Calculated properties

monoclinic Pb3SnTe4 (#12), -1% biaxial strain in the (001) plane by DFT-r2SCAN => largest Te–ligand distance in the first coordination shell 3.275 Å, strain perpendicular to the (001) plane 0.659 %
monoclinic SnGeSTe (#6), +1.5% uniaxial strain along [010] by r²SCAN+rVV10 => largest Te–ligand distance in the first coordination shell 2.926 Å, average Poisson strain -0.566 %
monoclinic RhSnTe (#14), -3% biaxial strain in the (010) plane by DFT-HSE06 => largest Te–ligand distance in the first coordination shell 2.875 Å, strain perpendicular to the (010) plane 1.828 %
monoclinic Zn6SSe2Te3 (#6), +3% biaxial strain in the (001) plane by DFT-PBEsol => largest Te–ligand distance in the first coordination shell 2.706 Å, strain perpendicular to the (001) plane -1.817 %
triclinic C12H8N2Te4 (#2), at 2 GPa by r²SCAN+D3(BJ) => largest Te–ligand distance in the first coordination shell 2.056 Å, volume strain ε_V -8.189 %
monoclinic Ba3SrPd4Te4 (#5), +0.75% biaxial strain in the (010) plane by DFT-r2SCAN => largest Te–ligand distance in the first coordination shell 2.730 Å, strain perpendicular to the (010) plane -0.562 %
Cd3GeS3Te (Amm2), -3% biaxial strain in the (001) plane by DFT-HSE06 => largest Te–ligand distance in the first coordination shell 2.859 Å, strain perpendicular to the (001) plane 5.286 %
monoclinic Pt2S2SeTe (#11), at 1 GPa by r²SCAN+D3(BJ) => largest Te–ligand distance in the first coordination shell 2.663 Å, volume strain ε_V -3.992 %
monoclinic Cd3BeS2Te2 (#6), -1.5% biaxial strain in the (001) plane by DFT-HSE06 => largest Te–ligand distance in the first coordination shell 2.848 Å, strain perpendicular to the (001) plane 1.091 %
Bi3GaS3Te3 (Pm), -1.2% biaxial strain in the (001) plane by r²SCAN+rVV10 => largest Te–ligand distance in the first coordination shell 3.046 Å, strain perpendicular to the (001) plane 1.536 %
Mg2CdS2Te (Cmc21), +4.5% biaxial strain in the (001) plane by DFT-HSE06 => largest Te–ligand distance in the first coordination shell 2.895 Å, strain perpendicular to the (001) plane -4.118 %
PdTe5 (C2/m), -1% biaxial strain in the (001) plane by DFT-r2SCAN => largest Te–ligand distance in the first coordination shell 3.649 Å, strain perpendicular to the (001) plane 0.838 %
orthorhombic Rb2CuAgHfTe4 (#21), at 4 GPa by DFT-HSE06 => largest Te–ligand distance in the first coordination shell 2.760 Å, volume strain ε_V -13.22 %
orthorhombic Mg3YTe4 (#65), +2% biaxial strain in the (001) plane by DFT-r2SCAN => largest Te–ligand distance in the first coordination shell 3.132 Å, strain perpendicular to the (001) plane -1.266 %
monoclinic Sn4Ge2Se3Te3 (#10), at 2 GPa by DFT-r2SCAN => largest Te–ligand distance in the first coordination shell 3.134 Å, volume strain ε_V -3.609 %
orthorhombic Cu2Te (#63), -1% biaxial strain in the (010) plane by r²SCAN+D3(BJ) => largest Te–ligand distance in the first coordination shell 2.542 Å, strain perpendicular to the (010) plane 1.091 %